Calculated properties

Task: estimate the scalar-relativistic CCSD(T) result for an isolated pair of neutral Pt and Hg atoms (lowest electronic state found, relative to the separate atoms) (remark: not checked against measurements; lacks spin-orbit coupling, which matters here).
Answer: interaction energy (1.2 Å apart) 152.1 eV, interaction energy (1.3 Å apart) 98.88 eV, interaction energy (1.4 Å apart) 64.12 eV, interaction energy (1.5 Å apart) 41.32 eV, interaction energy (1.6 Å apart) 26.27 eV and interaction energy (1.8 Å apart) 9.779 eV

Task: estimate the scalar-relativistic Hartree-Fock result for an isolated pair of neutral Cr and Sn atoms (lowest electronic state found, relative to the separate atoms) (remark: not checked against measurements).
Answer: interaction energy (1.3 Å apart) 50.70 eV, interaction energy (1.4 Å apart) 33.82 eV, interaction energy (1.5 Å apart) 22.80 eV, interaction energy (1.6 Å apart) 15.50 eV, interaction energy (1.8 Å apart) 7.223 eV and interaction energy (2 Å apart) 3.219 eV

Q: What does scalar-relativistic ωB97M-V give for the Ca + Hf system (two neutral atoms in free space) (lowest electronic state found, relative to the separate atoms) (remark: not checked against measurements)?
A: The interaction energy (0.3 Å apart) is 8239.8 eV, the interaction energy (0.35 Å apart) is 5491.2 eV, the interaction energy (0.4 Å apart) is 3769.6 eV, the interaction energy (0.45 Å apart) is 2630.6 eV, the interaction energy (0.5 Å apart) is 1877.3 eV and the interaction energy (0.6 Å apart) is 1028.4 eV.

Q: What does scalar-relativistic PBE0 give for the K + Lu system (two neutral atoms in free space) (lowest electronic state found, relative to the separate atoms) (remark: not checked against measurements)?
A: The interaction energy (0.7 Å apart) is 573.5 eV, the interaction energy (0.8 Å apart) is 349.9 eV, the interaction energy (0.9 Å apart) is 218.5 eV, the interaction energy (1 Å apart) is 141.7 eV, the interaction energy (1.1 Å apart) is 93.86 eV and the interaction energy (1.2 Å apart) is 63.75 eV.